[DFT (r2SCAN)] HfV₂SiC₄ in P3m1, no. 156: near-Fermi-level density of states (DOS, window half-width ≈ 0.2 eV) = 0.386 states/eV per atom
[hybrid DFT (HSE06)] TiCu₂Al in F4̄3m, no. 216: near-Fermi-level density of states (DOS, window half-width ≈ 0.2 eV) = 0.444 states/eV per atom, average band velocity magnitude at E_F = 4.602 10⁵ m/s
[DFT (r2SCAN)] LaTaSi in P4/nmm, no. 129, on the lattice of LaZrSi (remark: doubtful: the average over energy may be far from the value at the Fermi level itself, and can even change the other way): near-Fermi-level density of states (DOS, window half-width ≈ 0.2 eV) = 0.817 states/eV per atom
[hybrid DFT (HSE06)] CaZn₃Al in I4mm, no. 107: near-Fermi-level density of states (DOS, window half-width ≈ 0.2 eV) = 0.334 states/eV per atom
[SOGGA11] BaPt3 in R-3m: near-Fermi-level density of states (DOS, window half-width ≈ 0.2 eV) = 0.488 states/eV per atom
[vdW-DF2] V₂ZnPd₅ in I4/mmm, no. 139: near-Fermi-level density of states (DOS, window half-width ≈ 0.2 eV) = 1.217 states/eV per atom, spin polarisation in the vicinity of the Fermi level = 88.79 %, maximum spin magnetic moment on a single atom = 2.012 μB
[DFT (PBEsol)] antiperovskite Sc₃AlC in Pm3̄m, no. 221: near-Fermi-level density of states (DOS, window half-width ≈ 0.2 eV) = 0.233 states/eV per atom
[hybrid DFT (HSE06)] La₂InSi in P4/mmm, no. 123, on the lattice of La2InGa: near-Fermi-level density of states (DOS, window half-width ≈ 0.2 eV) = 0.638 states/eV per atom
[DFT (PBEsol)] CeIrSi₃ in I4mm, no. 107, on the lattice of LuIrSi3: near-Fermi-level density of states (DOS, window half-width ≈ 0.2 eV) = 1.071 states/eV per atom
[r2SCAN+SOC] Au₃AgCu₂ in P4/mmm, no. 123, on the lattice of Pd3AgCu2: near-Fermi-level density of states (DOS, window half-width ≈ 0.2 eV) = 0.254 states/eV per atom
[DFT (LDA)] SrScSb in P4/nmm, no. 129: near-Fermi-level density of states (DOS, window half-width ≈ 0.2 eV) = 1.403 states/eV per atom
[DFT (r2SCAN)] VTa2NbC4 in P4/mmm, on the lattice of TiTa2NbC4: near-Fermi-level density of states (DOS, window half-width ≈ 0.2 eV) = 0.443 states/eV per atom